anatase (titanium dioxide), bismuth-on-titanium substitution (Bi_Ti), spin magnetic moments of 0 and 1 μB in charge states +1 and 0, respectively
functional: DD-r2SCAN
remark: one charge is never the lowest (negative U); such values missed their lab check
vertical photoionization energy (electron release from charge 0): 1.92 eV

baddeleyite (zirconia), tantalum-on-zirconium substitution paired with a scandium-on-zirconium substitution (Ta_Zr–Sc_Zr), charge 0, atom: O with 1 Ta at 2.04 Å, 2 Zr at 2.16 to 2.27 Å and 1 Sc at 2.39 Å, 2.0 Å from the defect
functional: r2SCAN
Bader charge of O (ground state): -1.31 e
change in the Bader charge of O (from the perfect crystal): 0.05 e